Simulation summary

CsFe$_{2}$F$_{7}$ [Pmc2$_{1}$], transition: Néel; r²SCAN+U fit to orders; mean-field Néel temperature by the fit to orders: 475 K; Curie-Weiss temperature by the fit to orders: -503 K; magnon bandwidth by the fit to orders: 49 meV; magnon speed by the fit to orders: 18.0 km/s